First-principles data

compound	symmetry	theory	result
strontium iridium copper carbide (Sr2IrCuC)	P4/mmm, #123	DFT-r2SCAN	plasma frequency ω_p 4.22 eV; root-mean-square Fermi velocity 6.71 ×10⁵ m/s; ρλ 19.5 ×10⁻¹⁶ Ω m²; min. plasma freq. 2.10 eV; plasma frequency along the direction where it is highest 6.68 eV; ρλ along the most favorable axis 8.05 ×10⁻¹⁶ Ω m²
Ti2VRu3	P4/mmm	DFT-r2SCAN	plasma frequency ω_p 3.43 eV; root-mean-square Fermi velocity 4.18 ×10⁵ m/s; ρλ 20.9 ×10⁻¹⁶ Ω m²; min. plasma freq. 3.00 eV; plasma frequency along the direction where it is highest 3.63 eV; ρλ along the most favorable axis 17.5 ×10⁻¹⁶ Ω m²
calcium lutetium titanium oxide (Ca3LuTi4O12)	Pm, #6	r2SCAN+U	plasma frequency ω_p 1.78 eV; root-mean-square Fermi velocity 2.90 ×10⁵ m/s; ρλ 45.2 ×10⁻¹⁶ Ω m²; min. plasma freq. 1.64 eV; plasma frequency along the direction where it is highest 1.86 eV; ρλ along the most favorable axis 42.3 ×10⁻¹⁶ Ω m²
intermetallic Sc6Co5Al	Immm, #71	DFT-r2SCAN	plasma frequency ω_p 3.35 eV; root-mean-square Fermi velocity 3.57 ×10⁵ m/s; ρλ 18.7 ×10⁻¹⁶ Ω m²; min. plasma freq. 2.56 eV; plasma frequency along the direction where it is highest 3.74 eV; ρλ along the most favorable axis 14.7 ×10⁻¹⁶ Ω m²
intermetallic Mg5Pd2Ga5	C2/m, #12	DFT-r2SCAN	plasma frequency ω_p 5.60 eV; root-mean-square Fermi velocity 8.95 ×10⁵ m/s; ρλ 15.0 ×10⁻¹⁶ Ω m²; min. plasma freq. 4.75 eV; plasma frequency along the direction where it is highest 6.00 eV; ρλ along the most favorable axis 13.1 ×10⁻¹⁶ Ω m²
intermetallic Ti3Mo2Pt	Cmmm, #65	DFT-r2SCAN	plasma frequency ω_p 4.28 eV; root-mean-square Fermi velocity 3.91 ×10⁵ m/s; ρλ 11.2 ×10⁻¹⁶ Ω m²; min. plasma freq. 3.84 eV; plasma frequency along the direction where it is highest 4.68 eV; ρλ along the most favorable axis 10.3 ×10⁻¹⁶ Ω m²
intermetallic Ag3Ga6Al	P-3m1, #164	DFT-r2SCAN	plasma frequency ω_p 7.37 eV; root-mean-square Fermi velocity 11.6 ×10⁵ m/s; ρλ 11.0 ×10⁻¹⁶ Ω m²; min. plasma freq. 5.29 eV; plasma frequency along the direction where it is highest 8.21 eV; ρλ along the most favorable axis 9.08 ×10⁻¹⁶ Ω m²
vanadium palladium nitride (V2PdN)	Pmmn, #59	DFT-r2SCAN	plasma frequency ω_p 3.17 eV; root-mean-square Fermi velocity 2.33 ×10⁵ m/s; ρλ 12.8 ×10⁻¹⁶ Ω m²; min. plasma freq. 1.48 eV; plasma frequency along the direction where it is highest 4.00 eV; ρλ along the most favorable axis 8.55 ×10⁻¹⁶ Ω m²
vanadium ruthenium silicide (V2Ru3Si2)	R3m, #160	DFT-r2SCAN	plasma frequency ω_p 0.31 eV; root-mean-square Fermi velocity 1.62 ×10⁵ m/s; ρλ 878 ×10⁻¹⁶ Ω m²; min. plasma freq. 0.28 eV; plasma frequency along the direction where it is highest 0.33 eV; ρλ along the most favorable axis 774 ×10⁻¹⁶ Ω m²
intermetallic Mn2CoRu	P4/mmm, #123	DFT-r2SCAN	plasma frequency ω_p 4.32 eV; root-mean-square Fermi velocity 3.91 ×10⁵ m/s; ρλ 11.2 ×10⁻¹⁶ Ω m²; min. plasma freq. 3.85 eV; plasma frequency along the direction where it is highest 4.54 eV; ρλ along the most favorable axis 10.0 ×10⁻¹⁶ Ω m²
LaOTeS2	P4/nmm	DFT-r2SCAN	plasma frequency ω_p 5.92 eV; root-mean-square Fermi velocity 13.8 ×10⁵ m/s; ρλ 19.3 ×10⁻¹⁶ Ω m²; min. plasma freq. 0.24 eV; plasma frequency along the direction where it is highest 7.25 eV; ρλ along the most favorable axis 12.9 ×10⁻¹⁶ Ω m²
intermetallic Ca2IrAg	P4/mmm, #123	DFT-r2SCAN	plasma frequency ω_p 4.55 eV; root-mean-square Fermi velocity 8.10 ×10⁵ m/s; ρλ 20.1 ×10⁻¹⁶ Ω m²; min. plasma freq. 4.51 eV; plasma frequency along the direction where it is highest 4.56 eV; ρλ along the most favorable axis 20.0 ×10⁻¹⁶ Ω m²
intermetallic MnFeCo6	Amm2, #38	DFT-r2SCAN	plasma frequency ω_p 6.56 eV; root-mean-square Fermi velocity 5.25 ×10⁵ m/s; ρλ 7.84 ×10⁻¹⁶ Ω m²; min. plasma freq. 6.31 eV; plasma frequency along the direction where it is highest 6.72 eV; ρλ along the most favorable axis 7.23 ×10⁻¹⁶ Ω m²
intermetallic LiIn	Fd-3m, #227	DFT-r2SCAN	plasma frequency ω_p 2.83 eV; root-mean-square Fermi velocity 6.04 ×10⁵ m/s; ρλ 47.8 ×10⁻¹⁶ Ω m²
magnesium zirconium rhodium boride (MgZr2Rh5B2)	P4/mbm, #127	DFT-r2SCAN	plasma frequency ω_p 3.44 eV; root-mean-square Fermi velocity 4.47 ×10⁵ m/s; ρλ 21.2 ×10⁻¹⁶ Ω m²; min. plasma freq. 0.96 eV; plasma frequency along the direction where it is highest 5.79 eV; ρλ along the most favorable axis 7.55 ×10⁻¹⁶ Ω m²
intermetallic MgTi5Pt6	Immm, #71	DFT-r2SCAN	plasma frequency ω_p 3.09 eV; root-mean-square Fermi velocity 3.00 ×10⁵ m/s; ρλ 18.0 ×10⁻¹⁶ Ω m²; min. plasma freq. 2.82 eV; plasma frequency along the direction where it is highest 3.50 eV; ρλ along the most favorable axis 12.5 ×10⁻¹⁶ Ω m²
intermetallic EuAu5	P6/mmm, #191	DFT-r2SCAN	plasma frequency ω_p 5.76 eV; root-mean-square Fermi velocity 8.39 ×10⁵ m/s; ρλ 13.5 ×10⁻¹⁶ Ω m²; min. plasma freq. 4.67 eV; plasma frequency along the direction where it is highest 7.48 eV; ρλ along the most favorable axis 8.44 ×10⁻¹⁶ Ω m²
intermetallic Ce2GaAl5	Amm2, #38	DFT-r2SCAN	plasma frequency ω_p 2.43 eV; root-mean-square Fermi velocity 2.74 ×10⁵ m/s; ρλ 26.2 ×10⁻¹⁶ Ω m²; min. plasma freq. 1.71 eV; plasma frequency along the direction where it is highest 3.43 eV; ρλ along the most favorable axis 15.0 ×10⁻¹⁶ Ω m²
intermetallic Li4Ca5Pt4	I4/m, #87	DFT-r2SCAN	plasma frequency ω_p 2.66 eV; root-mean-square Fermi velocity 3.65 ×10⁵ m/s; ρλ 28.1 ×10⁻¹⁶ Ω m²; min. plasma freq. 2.46 eV; plasma frequency along the direction where it is highest 3.03 eV; ρλ along the most favorable axis 23.0 ×10⁻¹⁶ Ω m²
MgRhSn4	I4/mcm	DFT-r2SCAN	plasma frequency ω_p 4.26 eV; root-mean-square Fermi velocity 5.87 ×10⁵ m/s; ρλ 17.6 ×10⁻¹⁶ Ω m²; min. plasma freq. 3.39 eV; plasma frequency along the direction where it is highest 5.62 eV; ρλ along the most favorable axis 11.5 ×10⁻¹⁶ Ω m²
intermetallic Hf6Rh7Ga16	Fm-3m, #225	DFT-r2SCAN	plasma frequency ω_p 2.55 eV; root-mean-square Fermi velocity 2.88 ×10⁵ m/s; ρλ 23.4 ×10⁻¹⁶ Ω m²
titanium tin sulfide (Ti4SnS8)	R-3m, #166	DFT-r2SCAN	plasma frequency ω_p 2.00 eV; root-mean-square Fermi velocity 2.66 ×10⁵ m/s; ρλ 35.1 ×10⁻¹⁶ Ω m²; min. plasma freq. 0.82 eV; plasma frequency along the direction where it is highest 2.38 eV; ρλ along the most favorable axis 24.9 ×10⁻¹⁶ Ω m²
intermetallic Y10IrAl3	P63/mmc, #194	DFT-r2SCAN	plasma frequency ω_p 1.67 eV; root-mean-square Fermi velocity 1.77 ×10⁵ m/s; ρλ 34.7 ×10⁻¹⁶ Ω m²; min. plasma freq. 1.21 eV; plasma frequency along the direction where it is highest 1.86 eV; ρλ along the most favorable axis 28.0 ×10⁻¹⁶ Ω m²
intermetallic Sc6Au5Sn	Immm, #71	DFT-r2SCAN	plasma frequency ω_p 3.88 eV; root-mean-square Fermi velocity 4.37 ×10⁵ m/s; ρλ 15.2 ×10⁻¹⁶ Ω m²; min. plasma freq. 3.28 eV; plasma frequency along the direction where it is highest 4.24 eV; ρλ along the most favorable axis 12.9 ×10⁻¹⁶ Ω m²